Calculated properties

## orthorhombic Pt₂Au₂ZrO₅ in Pmn2₁, orthorhombic
r2SCAN results
density: 11.96 g/cc
energy relative to the most stable decomposition products: 146 meV per atom
cohesive energy (E_coh): 5.08 eV per atom
electronic density of states at the Fermi level N(EF): 0.19 per eV per atom